{"compound": "dissociation of cyclo[CH2CHCHCHCHCHCHCH]* into cyclo[CCH2CHCHCHCHCHCH]* and H* on the Si-terminated PtSi(011) surface (axes b < a < c)", "method": "optB88-vdW//rev-vdW-DF2", "remark": "not checked against measurements", "ΔrE for separately adsorbed species [eV]": -0.32}
{"compound": "reaction H2* → 2 H* on Ru(0001) precovered with 1.3 chd per nm²", "system": "1.59 nm² cell, chd: 1,3-cyclohexadiene", "method": "rev-vdW-DF2", "remark": "not checked against measurements; the search may have missed a lower arrangement of the layer", "ΔrE for separately adsorbed species [eV]": -0.73}
{"compound": "C2H4(ads) → CH2CH(ads) + H(ads) on Rh(111) at a CH precoverage of 4.0 nm⁻²", "system": "in-plane cell area 1.01 nm²", "method": "RPBE//rev-vdW-DF2", "remark": "not checked against measurements", "ΔrE for separately adsorbed species [eV]": 0.07}
{"compound": "reaction Co(iPr-amd)2* → Co(iPr-amd)* + iPr-amd* on Co/Si-terminated CoSi(100)", "system": "iPr-amd: N,N'-diisopropylacetamidinate", "method": "optB88-vdW//rev-vdW-DF2", "remark": "this method puts whole depositions too far uphill; close to its periodic image, so may depend on the cell's size", "ΔrE for separately adsorbed species [eV]": -0.78}
{"compound": "amorphous MoO3 with 4.1 OH per nm² (a model of molybdenum's native oxide)", "system": "reaction butanal → C4H7O* + H* (as an enolate), 1.46 nm² cell", "method": "r2SCAN+rVV10", "remark": "not checked against measurements; one patch of a glass that a learned potential made", "reaction energy to the adsorbed products, relative to the separated reactants [eV]": -0.59}
{"compound": "the reaction Al(CH3CH(CH2)CH3)2* + TiCpCl3* → Al(CH3CH(CH2)CH3)2Cl* + TiCpCl2* on Al-terminated γ-TiAl(110)", "method": "r2SCAN+rVV10//rev-vdW-DF2", "remark": "this method puts whole depositions too far uphill; the energy of spin polarization is rev-vdW-DF2's; the slab's lower magnetic state isn't used", "ΔrE for separately adsorbed species [eV]": -1.11}
{"compound": "the reaction CCHO* → CCO* + H* on Mo(111)", "method": "rev-vdW-DF2", "remark": "not checked against measurements", "ΔrE for separately adsorbed species [eV]": -0.27}
{"compound": "*CH3CH2CH2C → *CH3CH2CHC + *H on C54-TiSi2(111) (Si-terminated)", "method": "optB88-vdW//rev-vdW-DF2", "remark": "not checked against measurements", "ΔrE for separately adsorbed species [eV]": 0.07}
{"compound": "clean NiSi(010) (Pnma setting, b the shortest axis)", "system": "etch step Cl2(g) → Cl (on 1 Si) + Cl (on 2 Ni) (Cl2 breaking its Cl-Cl bond), surface area of 1.13 nm² per cell", "method": "rev-vdW-DF2//r2SCAN+rVV10", "remark": "not checked against measurements; the surface is metastable, as it has a lower form", "reaction energy relative to the separated reactants [eV]": -4.07}
{"compound": "splitting of surface-bound MoNF3 into surface-bound MoF3 and one nitrogen adatom on the (001) face of beta-Mo2N terminated by molybdenum and nitrogen", "method": "rev-vdW-DF2", "remark": "this method puts whole depositions too far uphill", "ΔrE for separately adsorbed species [eV]": 0.47}
{"compound": "Co(C2H4)(ads) → Co(ads) + C2H4(ads) on Co(0001)", "method": "RPBE//rev-vdW-DF2", "remark": "this method puts whole depositions too far uphill", "ΔrE for separately adsorbed species [eV]": 0.51}
{"compound": "native oxide of Co metal (wurtzite CoO(0001) model, 5.7 bridging OH groups per nm²)", "system": "reaction O-H* + HfCl4 → O-HfCl3* + HCl at a full inhibitor layer of acetic acid (bound by AcOH + OH* → C2H3O2* + H2O; 5.7 per nm²), less one molecule per cell,, A = 1.40 nm² per cell", "method": "HSE06-D3(BJ)//r2SCAN+rVV10", "remark": "not checked against measurements", "ΔE, separated reactants → separated products [eV]": -0.61}
{"compound": "amorphous SiO2 with 4.1 OH per nm², carrying the product of O-H* + MoO2Br2 → O-MoO2Br* + HBr", "system": "reaction MoO2Br* + H2 → MoHO2* + HBr, 1.45 nm² cell", "method": "ωB97M-V//r2SCAN+rVV10", "remark": "not checked against measurements; one patch of a glass that a learned potential made; the reference surface relaxed to a lower form; the slab has a lower form", "reaction energy to the adsorbed products, relative to the separated reactants [eV]": 1.11, "ΔE, separated reactants → separated products [eV]": 1.21, "desorption energy E_des of the gas-phase product [eV]": 0.10}
{"compound": "HfSiO4 glass", "system": "reaction Si-O + H2 → Si-H + H-O of one molecule with one Si-O bond, one bond chosen as representative, 1.61 Å long, coordination 4 O at the attacked Si and 2 Si at the leaving O, angle at that O 136°", "method": "rev-vdW-DF2 on r2SCAN+rVV10 geometries", "remark": "the same calculation in r2SCAN+rVV10 missed its lab check on reaction energies; a learned potential made the glass; other bonds change too; the search is unsure in glasses with a metal; the attacked bond doesn't fully break", "reaction energy relative to the gas-phase molecule and the pristine glass (negative = exothermic) [eV]": 1.67}
{"compound": "amorphous Al2O3 film surface with an areal OH density of 7.2/nm²", "system": "reaction [C6H6N]* + Mo(MeCp)(CO)2(NO) → [C6H6N]Mo(MeCp)(CO)(NO)* + CO (Mo(MeCp)(CO)2(NO) = dicarbonyl(methylcyclopentadienyl)(nitrosyl)molybdenum) at a full inhibitor layer of aniline (bound by aniline + OH* → C6H6N* + H2O; 4.5 per nm²), less one molecule per cell,, A = 1.11 nm² per cell", "method": "optB88-vdW//r2SCAN+rVV10", "remark": "not checked against measurements; one patch of a glass that a learned potential made; the slab has a lower form", "reaction energy to the adsorbed products, relative to the separated reactants [eV]": 0.23, "ΔE, separated reactants → separated products [eV]": 0.37}
{"compound": "cyclo[CCCH2CH2CCHCH2CH]* → cyclo[CCCH2CHCCHCH2CH]* + H* on Ir(111)", "method": "optB88-vdW//rev-vdW-DF2", "remark": "not checked against measurements", "ΔrE for separately adsorbed species [eV]": 0.13}
{"compound": "clean (-111) facet of m-HfO2", "system": "ligand transfer O* + SF4 → O-SF3* + F*, which hands F to a top Hf atom (originally bonded to 6 O), surface area of 1.31 nm² per cell", "method": "ωB97M-V//r2SCAN+rVV10", "remark": "not checked against measurements", "reaction energy relative to the separated reactants [eV]": -1.91, "best-site reaction energy, ΔEr, with the separated reactants as the zero of energy [eV]": -2.01}
{"compound": "cleavage of chlorine from surface-bound SiClF3, with SiF3 and Cl both staying adsorbed, on Mo5Si3(110) terminated by silicon", "method": "rev-vdW-DF2", "remark": "not checked against measurements", "ΔrE for separately adsorbed species [eV]": -1.39}
{"compound": "Al(C2H5)2* + RhCl3* -> Al(C2H5)2Cl* + RhCl2* on Al/Rh-terminated RhAl (110)", "method": "optB88-vdW//rev-vdW-DF2", "remark": "this method puts whole depositions too far uphill", "ΔrE for separately adsorbed species [eV]": -1.06}
{"compound": "surface step CH2C(O)CHO* + O* → CH2C(O)CO* + OH* on the (111) face of copper", "method": "RPBE//rev-vdW-DF2", "remark": "not checked against measurements", "ΔrE for separately adsorbed species [eV]": 0.03}
{"compound": "W (110), bare", "system": "reaction HfCp(NMe2)3 → C11H22HfN3* + H* (by C-H scission; HfCp(NMe2)3 = (cyclopentadienyl)tris(dimethylamido)hafnium) at a full inhibitor layer of pyrrole (bound by pyrrole → C4H4N* + ½ H2; 4.7 per nm²), A = 1.48 nm² per cell", "method": "r2SCAN+rVV10", "remark": "not checked against measurements; a product has no bond to the surface, and might desorb", "reaction energy to the adsorbed products, relative to the separated reactants [eV]": -0.18}
{"compound": "H-covered Si(001)-2×1, with its top layer of Ge", "system": "reaction H* + H* → H2(g) (recombinative desorption) at neighbouring atoms of two dimers in one row (Ge-H and Ge-H), A = 2.36 nm² per surface cell", "method": "HSE06-D3(BJ)//r2SCAN+rVV10", "remark": "not checked against measurements", "energy change of reaction, final state = separated products [eV]": 1.78, "energy change of reaction up to the adsorbed products [eV]": 1.70, "desorption energy E_des (gaseous product) [eV]": 0.08}
{"compound": "the reaction AlI3* + ScBr3* → AlBrI3* + ScBr2* on Al/Sc-terminated Al3Sc(111)", "method": "optB88-vdW//rev-vdW-DF2", "remark": "this method puts whole depositions too far uphill", "ΔrE for separately adsorbed species [eV]": 1.51}
{"compound": "porous organosilicate glass (SiCOH) with a CH3:Si ratio of 2:3 (Si27C18O45H54 model)", "system": "reaction Si-O + NH3 → Si-NH2 + H-O of one molecule with one Si-O bond, attack at Si bearing 3 O and 1 C, leaving O attached to 2 Si with a bond angle of 138°, at one 1.63 Å bond selected for a low-energy product", "method": "r2SCAN+rVV10", "remark": "this method missed its lab check on reaction energies; the glass is a bond-switching model", "reaction energy relative to the gas-phase molecule and the pristine glass (negative = exothermic) [eV]": 0.16}
{"compound": "Si3N4 (amorphous, surface NH2: 4.3 nm⁻², surface NH: 4.3 nm⁻²)", "system": "etch step (*N)2SiF2 + H2O(g) → (*N)SiF2(OH) + *NH (H2O breaking the Si-N back bond; once the site has reacted with 1 HF; the site also has a dative bond to *NH), at the Si that starts bonded to F at 1.64, F at 1.68, N at 1.86, N at 1.96 and N at 1.97 Å, whose 1.96 Å bond breaks, 1.16 nm² cell", "method": "HSE06-D3(BJ)//r2SCAN+rVV10", "remark": "not checked against measurements; its edge-sharing tetrahedra may be unusually reactive; one patch of a glass that a learned potential made; one site of one small amorphous model; other bonds change too; the surface is metastable, as it has a lower form", "product energy relative to the separated reactants [eV]": -1.51}
{"compound": "clean TiN (100) facet", "system": "reaction MoCl5 → MoCl4* + Cl* at a full inhibitor layer of trichloro(propyl)silane (bound by Si(nPr)Cl3 → SiC3H7Cl2* + Cl*; 1.7 per nm²), less one molecule per cell,, A = 1.78 nm² per cell", "method": "optB88-vdW//r2SCAN+rVV10", "remark": "not checked against measurements; its electronic state is in doubt", "reaction energy to the adsorbed products, relative to the separated reactants [eV]": -5.25}
{"compound": "amorphous WO3 with 4.1 OH per nm² (a model of tungsten's native oxide)", "system": "reaction O-H* + MoOCl4 → O-MoCl4(OH)*, 1.46 nm² cell", "method": "HSE06-D3(BJ)//r2SCAN+rVV10", "remark": "not checked against measurements; one patch of a glass that a learned potential made; other bonds change too", "reaction energy to the adsorbed products, relative to the separated reactants [eV]": -0.35}
{"compound": "the reaction CCCHCCC* → CCHCC* + C2* on Al/Ir-terminated IrAl(110)", "method": "optB88-vdW//rev-vdW-DF2", "remark": "not checked against measurements", "ΔrE for separately adsorbed species [eV]": 0.15}
{"compound": "the reaction Al(N(CH3)2)2F* → Al(N(CH3)2)F* + N(CH3)2* on Al-terminated RuAl(100)", "method": "RPBE//rev-vdW-DF2", "remark": "this method puts whole depositions too far uphill", "ΔrE for separately adsorbed species [eV]": 0.95}
{"compound": "Si(111), with one F on each top Si atom", "system": "etch step (*Si)SiF3 + H2O(g) → *SiH + SiF3(OH)(g) (H2O breaking the last Si-Si back bond; once the site has reacted with 2 F2), 1.15 nm² cell", "method": "RPBE//r2SCAN+rVV10", "remark": "not checked against measurements; an adsorbed atom starts beneath the surface; may include the relief of strain in an etched pit; other bonds change too", "E(separated products) − E(separated reactants) [eV]": -2.05, "energy of the adsorbed products relative to the separated reactants [eV]": -1.85, "desorption energy E_des of the volatile product [eV]": -0.20}
{"compound": "surface-chlorinated rutile-type TiO2(110) with Cl areal densities of 2.6 nm⁻² (terminal) and 2.6 nm⁻² (bridging)", "system": "etch step *TiCl2 + *O + HF(g) + H2O(g) → *TiCl2-F + *O-H + H2O(g) (HF splitting its H-F bond over TiCl2 and O, with H2O as the proton's relay), 1.15 nm² cell, site where one titanium atom initially has bonds of 1.83, 1.84, 1.96 and 2.01 Å to oxygen and 2.47 and 2.50 Å to chlorine", "method": "HSE06-D3(BJ)//r2SCAN+rVV10", "remark": "not checked against measurements; includes the strain of a crowded layer; other bonds change too; sensitive to the slab's thickness; the product isn't quite the equation's", "E_rxn, isolated reactants to isolated products [eV]": -0.44, "reaction energy before product desorption, relative to the separated reactants [eV]": -1.27, "desorption energy of the product molecule [eV]": 0.82}
{"compound": "Ta(NH3)F4* isomerization to Ta(NH2)(HF)F3* on ε-TaN(10-11) (N termination)", "method": "rev-vdW-DF2", "remark": "this method puts whole depositions too far uphill", "ΔrE for separately adsorbed species [eV]": 0.89}